Calculated properties

DFT (r2SCAN) gives a (111)-oriented AcN₂ surface (C2/c) (remark: on (111), next to Ac and N) a dissociative adsorption barrier of gas-phase H₂ (r2SCAN) of 0.16 eV, a ΔE‡_diss(H₂*, r²SCAN) of 0.30 eV, an E_TS(H₂ dissociation, r²SCAN) of 0.16 eV and a dissociative chemisorption energy of H₂ with fragments on neighbouring sites at the r²SCAN level of -0.37 eV.
r²SCAN+rVV10 gives CaIn₂TeSe₆ (C2/m) a rigidity modulus of 22 GPa and an E-modulus of 55 GPa.
DFT (r2SCAN) predicts that BaSc8Sn2Te8 (Pmma) has a rigidity modulus of 27 GPa and an E-modulus of 68 GPa.
r²SCAN+rVV10 gives AgIn₃As₂Te₂ (P4̄m2) a rigidity modulus of 19 GPa and an E-modulus of 50 GPa.
hybrid DFT (HSE06) gives SrRuH8 (I4mm) a theoretical smallest direct gap of 4.78 eV and a theoretical band gap with SOC of 4.74 eV.
DFT (r2SCAN) gives a (001)-oriented La₈Pd₉Se₁₂ surface (I4̄2d) a valence band maximum below the vacuum level of 4.6 eV.
DFT (r2SCAN) gives Sc4Ge3 (I-43d) a mass density of 4.69 g/cc, an E_hull (compound itself excluded from the hull) of -3 meV/atom, an E_coh per atom of 4.89 eV atom⁻¹ and an electronic density of states at the Fermi level N(E_F) of 0.11 per eV per atom.
r²SCAN+rVV10 gives Na₂ThBr₄Cl₂ (P4₂/mnm) a V/N of 32 Å^3/atom.